RbGdZnS3 [Cmcm, No. 63] by r2SCAN+rVV10 → centre of gravity of the occupied Zn 3d states with respect to the top of the valence band -6.08 eV, S 3p electron count per atom (filled states) 5.0, centre of gravity of the occupied S 3p states with respect to the top of the valence band -1.64 eV
Cs2LiGaBi2 [Ibam] by r2SCAN+rVV10 → centre of gravity of the occupied Bi 6s states with respect to the top of the valence band -10.38 eV, Bi 6p electron count per atom (filled states) 4.1, centre of gravity of the occupied Bi 6p states with respect to the top of the valence band -1.56 eV
Cs2SnP2 [Ibam] by r2SCAN+rVV10 → centre of gravity of the occupied P 3p states with respect to the top of the valence band -1.57 eV
Cs2Li2PaSe4 [C2/m] by r2SCAN+rVV10 → centre of gravity of the occupied Se 4p states with respect to the top of the valence band -2.81 eV
MnAl2I6Br2 [C2/m, No. 12] by r2SCAN+U+rVV10 → centre of gravity of the occupied Br 4p states with respect to the top of the valence band -1.85 eV
Rb2BiCuBr6 [Fm-3m] by r2SCAN+rVV10 → centre of gravity of the occupied Cu 3d states with respect to the top of the valence band -1.33 eV, Br 4p electron count per atom (filled states) 5.5, centre of gravity of the occupied Br 4p states with respect to the top of the valence band -3.19 eV
K2NaTlP2 [Ibam] by r2SCAN+rVV10 → centre of gravity of the occupied P 3p states with respect to the top of the valence band -1.26 eV
Tl2PdI2Br4 [C2/m, No. 12] by r2SCAN+rVV10 → centre of gravity of the occupied I 5p states with respect to the top of the valence band -1.51 eV, Br 4p electron count per atom (filled states) 5.3, centre of gravity of the occupied Br 4p states with respect to the top of the valence band -2.11 eV
BaMgGeS4 [P2_1/m, No. 11] by r2SCAN+rVV10 → centre of gravity of the occupied S 3p states with respect to the top of the valence band -2.42 eV
CeCuInS3 [Cmcm] by DFT-r2SCAN → centre of gravity of the occupied In 5s states with respect to the top of the valence band -2.89 eV, In 5p electron count per atom (filled states) 0.9, S 3p electron count per atom (filled states) 4.6, centre of gravity of the occupied S 3p states with respect to the top of the valence band -2.90 eV
Ba2SnS4 [Pna21] by r2SCAN+rVV10 → centre of gravity of the occupied S 3p states with respect to the top of the valence band -1.38 eV
Tl2MgMnCl6 [P2_1/c, No. 14] by r2SCAN+U+rVV10 → centre of gravity of the occupied Cl 3p states with respect to the top of the valence band -1.97 eV
K2NaTlCl6 [P2_1/c, No. 14] by r2SCAN+rVV10 → centre of gravity of the occupied Cl 3p states with respect to the top of the valence band -0.81 eV
Cs2NaAsCl6 [Fm-3m, No. 225] by r2SCAN+rVV10 → centre of gravity of the occupied Cl 3p states with respect to the top of the valence band -1.83 eV
Rb2ZrTe3 [P2_1/c, No. 14] by r2SCAN+rVV10 → centre of gravity of the occupied Te 5p states with respect to the top of the valence band -1.66 eV
MnGa2Br8 [C2/m, No. 12] by r2SCAN+U+rVV10 → centre of gravity of the occupied Br 4p states with respect to the top of the valence band -1.70 eV
Cs3Pb2I2Cl5 [I4/mmm, No. 139] by r2SCAN+rVV10 → centre of gravity of the occupied I 5p states with respect to the top of the valence band -1.26 eV, Cl 3p electron count per atom (filled states) 5.6, centre of gravity of the occupied Cl 3p states with respect to the top of the valence band -2.78 eV
α-GeTe [R3m] by r2SCAN+rVV10 → centre of gravity of the occupied Te 5p states with respect to the top of the valence band -3.28 eV
GdInI [P-3m1] by r2SCAN+rVV10 → centre of gravity of the occupied In 5p states with respect to the top of the valence band -2.61 eV, I 5p electron count per atom (filled states) 5.2, centre of gravity of the occupied I 5p states with respect to the top of the valence band -4.12 eV
C6H16Cl2GeP2 [C2/c, No. 15] by r2SCAN+rVV10 → centre of gravity of the occupied H 1s states with respect to the top of the valence band -5.39 eV, Cl 3p electron count per atom (filled states) 5.6, centre of gravity of the occupied Cl 3p states with respect to the top of the valence band -1.58 eV
AgCuP2S6 [C2/c, No. 15] by DFT-r2SCAN → centre of gravity of the occupied S 3p states with respect to the top of the valence band -3.28 eV
BaAu2SiSeS3 [P1] by r2SCAN+rVV10 → centre of gravity of the occupied Se 4p states with respect to the top of the valence band -3.43 eV, S 3p electron count per atom (filled states) 4.8, centre of gravity of the occupied S 3p states with respect to the top of the valence band -3.82 eV
Tl2HgAuCl6 [C2/m] by r2SCAN+rVV10 → centre of gravity of the occupied Au 5d states with respect to the top of the valence band -3.63 eV, Cl 3p electron count per atom (filled states) 5.5, centre of gravity of the occupied Cl 3p states with respect to the top of the valence band -3.11 eV
K2CaCeTe4 [P2/m, No. 10] by r2SCAN+rVV10 → centre of gravity of the occupied Te 5s states with respect to the top of the valence band -9.67 eV, Te 5p electron count per atom (filled states) 4.9, centre of gravity of the occupied Te 5p states with respect to the top of the valence band -1.21 eV
KPaSe4 [Cmme, No. 67] by r2SCAN+rVV10 → centre of gravity of the occupied Se 4p states with respect to the top of the valence band -2.85 eV
C16H19CrS2 [P-1] by r2SCAN+rVV10 → centre of gravity of the occupied S 3p states with respect to the top of the valence band -2.88 eV
Cs3Ba2NpS6 [C2/m, No. 12] by r2SCAN+rVV10 → centre of gravity of the occupied Np 5f states with respect to the top of the valence band -0.99 eV, S 3p electron count per atom (filled states) 5.0, centre of gravity of the occupied S 3p states with respect to the top of the valence band -1.51 eV
Rb2GeSe3 [P-1, No. 2] by r2SCAN+rVV10 → centre of gravity of the occupied Se 4p states with respect to the top of the valence band -1.36 eV
La(SeH)2Cl [P21/m] by DFT-r2SCAN → centre of gravity of the occupied Se 4p states with respect to the top of the valence band -2.29 eV, Cl 3p electron count per atom (filled states) 5.4, centre of gravity of the occupied Cl 3p states with respect to the top of the valence band -3.44 eV
MgSnVCl6 [P-31c, No. 163] by r2SCAN+U → centre of gravity of the occupied Cl 3p states with respect to the top of the valence band -3.59 eV
Ag2ZnSiTe4 [I-42m] by r2SCAN+rVV10 → centre of gravity of the occupied Te 5s states with respect to the top of the valence band -11.60 eV, Te 5p electron count per atom (filled states) 4.6, centre of gravity of the occupied Te 5p states with respect to the top of the valence band -3.02 eV
CsCuZrSe3 [Cmcm] by r2SCAN+rVV10 → centre of gravity of the occupied Se 4p states with respect to the top of the valence band -3.21 eV